{"compound": "zinc-blende GeSi", "space_group": "F-43m", "system": "O_Ge, ordered supercell, q = -1, 1 unpaired electron, off-site O (interstitial–vacancy-like)", "method": "DFT (PBEsol)", "remark": "from a small supercell, whose images affect the defect strongly; rough, as an atom is too loosely held to be harmonic; the force constants are rough", "on-site spring constant k_min of oxygen in the most compliant direction [eV/Å²]": 1.6, "on-site force constant of O along the intermediate principal axis [eV/Å²]": 3.9, "O self-force constant along the stiffest principal axis [eV/Å²]": 35.6}